Computed values

[r2SCAN with HSE06 band edges] K2MgH4 in #139, K_{Mg}, in equilibrium with the phases into which the crystal would decompose (remark: further charges may be stable): defect formation energy with EF halfway between the VBM and CBM = 2.45 eV
[r2SCAN+rVV10 with HSE06 band edges] Cd4BeSe5 in #82, Li_{Be}, in the growth that favours it most: defect formation energy with EF halfway between the VBM and CBM = 0.36 eV
[r2SCAN with HSE06 band edges] MgSiO3 perovskite, Er_{Mg}, in the growth that favours it most (remark: further charges may be stable): defect formation energy with EF halfway between the VBM and CBM = 0.63 eV
[r2SCAN with HSE06 band edges] La2Pd2O5 in #84, V_{Pd}, in the growth that favours it most (remark: further charges may be stable): defect formation energy with EF halfway between the VBM and CBM = 1.25 eV
[r2SCAN meta-GGA] HoNiB4 (110) in #139, outermost layer B, subsurface Ho: vacuum work function = 3.60 eV
[r2SCAN+rVV10 with HSE06 band edges] beta-GeSe2 in P21/c, As on Ge's site, site 4e at 0.16 0.5 0.3: (0/1+) charge transition level above the VBM = 0.96 eV, (0/1+) charge transition level below the CBM = 1.47 eV, (1-/0) charge transition level above the VBM = 1.45 eV, (1-/0) charge transition level below the CBM = 0.99 eV
[r2SCAN meta-GGA] Sr3FeRhO7 (103) in #107, outermost layer O, subsurface Sr and, on the other side, outermost layer FeO, subsurface O: surface energy averaged over both terminations = 1.38 J m⁻², average isotropic surface stress (positive = tensile) = -0.7 N/m
[r2SCAN meta-GGA] Sr3RhTi2O9 (10-10) in #164, outermost layer a half-occupied layer of O, subsurface SrTiO, 2 O and SrRhO: surface relaxation Δz of the outer O atoms (relative to the slab center, outward positive) = 0.32 Å
[RPA+ on HSE06's orbitals] monoclinic ZrO2, Si interstitial migration, 4+ charge state (remark: this method missed its lab check): E_mig (within the (1 0 0) plane) = 2.40 eV
[r2SCAN meta-GGA] Ca2MnIr3 in R-3m, (01-12) surface, ending in half a plane of MnIr over Ca: surface relaxation Δz of the outer Mn atoms (relative to the slab center, outward positive) = -0.11 Å, surface relaxation Δz of the outer Ir atoms (relative to the slab center, outward positive) = -0.28 Å
[HSE06 hybrid DFT] pyrochlore Y2Hf2O7 (110), outermost layer a half-occupied layer of O, subsurface a half-occupied layer of YHf, a half-occupied layer of O and YHfO3, from the bulk band edges: electron affinity (EA) = 1.84 eV
[r2SCAN+rVV10] Bi5O7Br in Cmce: formation energy relative to the convex hull = 1 meV/atom, energy of cohesion = 3.98 eV per atom, ρ_calc = 8.45 g/cm^3, SOC-corrected formation energy = -1.186 eV per atom
[r2SCAN meta-GGA] Rh2MnGa in Fm-3m, (111) surface, ending in half a plane of Mn over Rh: magnetization integrated within the sphere around each topmost Mn atom = 4.14 μB
[r2SCAN meta-GGA] AgAl(S0.896Se0.104)2 in #122, configurationally random alloy: average Ag–S nearest-neighbor distance = 2.57 Å, average Ag–Se nearest-neighbor distance = 2.67 Å, average Al–S nearest-neighbor distance = 2.26 Å, average Al–Se nearest-neighbor distance = 2.38 Å
[r2SCAN meta-GGA] YbFe2Si2 in #139: dNN(Fe–Si) = 2.38 Å, shortest Si–Si distance = 2.38 Å, dNN(Yb–Si) = 2.95 Å
[r2SCAN+U] Ca2MnO4 in I4/mmm, (110) surface, ending in half a plane of O over Ca2MnO2, from the bulk band edges: ionization potential (IP) = 6.29 eV